Simulation summary

Compound, Functional, Remark, Forward activation barrier from the adsorbed reactant [eV], "Apparent activation barrier, referenced to the gas-phase reactant [eV]"
the reaction cyclo[CH(SiH3)CHCHCHCH]* → cyclo[CH(SiH2)CHCHCHCH]* + H* on Si-terminated Mo3Si(110), optB88-vdW//rev-vdW-DF2, the same calculation in rev-vdW-DF2 missed its lab check; the top lies below the separated reactants or products, 0.13, -1.72
Al(N(CH3)2)2F* → Al(N(CH3)2)F* + N(CH3)2* on the Al-terminated Al3Ta(110) surface, optB88-vdW//rev-vdW-DF2, the same calculation in rev-vdW-DF2 missed its lab check, 0.99, -2.12